DFT results

crystal, case, theory, Ea relative to separately adsorbed reactants [eV]
reaction Ir(MeCp)(cod)* + O* → Ir(cyclo[CCH2CH2CHCHCH2CH2CH])(MeCp)* + OH* on Ir(111) precovered with 5.0 O per nm², "1.61 nm² cell, cod: 1,5-cyclooctadiene", RPBE//rev-vdW-DF2, 1.65